r²SCAN + SOC run on Cs2S in Pnma, electrons finished: absolute Seebeck coefficient S(T = 900 K) at doping level N = 1e+18 cm⁻³ = -572 uV/K, absolute Seebeck coefficient S(T = 900 K) at doping level N = 1e+19 cm⁻³ = -377 uV/K, absolute Seebeck coefficient S(T = 900 K) at doping level N = 1e+20 cm⁻³ = -200 uV/K, absolute Seebeck coefficient S(T = 900 K) at doping level N = 1e+21 cm⁻³ = -61 uV/K
HSE06 + SOC run on cubic pyrochlore AgO3Sb, p-type conduction (remark: The holes are so heavy that they may hop rather than move in bands, which the calculation assumes) finished: absolute Seebeck coefficient S(T = 900 K) at doping level N = 1e+18 cm⁻³ = 915 uV/K, absolute Seebeck coefficient S(T = 900 K) at doping level N = 1e+19 cm⁻³ = 717 uV/K, absolute Seebeck coefficient S(T = 900 K) at doping level N = 1e+20 cm⁻³ = 518 uV/K, absolute Seebeck coefficient S(T = 900 K) at doping level N = 1e+21 cm⁻³ = 321 uV/K
HSE06 + SOC run on RbBe2(BO3)F2 in R-3c, electrons finished: absolute Seebeck coefficient S(T = 900 K) at doping level N = 1e+18 cm⁻³ = -562 uV/K, absolute Seebeck coefficient S(T = 900 K) at doping level N = 1e+19 cm⁻³ = -365 uV/K, absolute Seebeck coefficient S(T = 900 K) at doping level N = 1e+20 cm⁻³ = -180 uV/K
HSE06 + SOC run on BaAu2SnS4 in C2221, electrons finished: absolute Seebeck coefficient S(T = 900 K) at doping level N = 1e+18 cm⁻³ = -532 uV/K, absolute Seebeck coefficient S(T = 900 K) at doping level N = 1e+19 cm⁻³ = -336 uV/K, absolute Seebeck coefficient S(T = 900 K) at doping level N = 1e+20 cm⁻³ = -161 uV/K, absolute Seebeck coefficient S(T = 900 K) at doping level N = 1e+21 cm⁻³ = -58 uV/K